Simulation summary

formula	space group	case	theory	lowest zone-center optical phonon frequency (negative if imaginary) [cm^-1]
Mg₂NiPd intermetallic	Fm-3m, No. 225	in the Mg₂NiCu lattice	DFT-LDA	141.5
GeV₃C₃Sn	Amm2, No. 38	-	PET-MAD-S 1.6 (machine-learned potential)	68.02
titanium ruthenium iron germanide (TiRuFeGe)	F-43m, No. 216	-	HSE06 hybrid DFT	228.5
Al3N2P	Imm2	+1.6% biaxial strain in the (001) plane	r2SCAN meta-GGA	205.0
WFe intermetallic	Cmmm, No. 65	-	HSE06 hybrid DFT	-32.51
SnPb2O4	P1	+4.5% biaxial strain in the (001) plane	r2SCAN+rVV10	51.80
magnesium mercury zinc sulfide (Mg₃Hg₂ZnS₆)	P3m1, No. 156	in the Cd₃Hg₂ZnS₆ lattice	DFT (PBEsol)	24.62
SrNiSi	P4/nmm	-	HSE06 hybrid DFT	67.58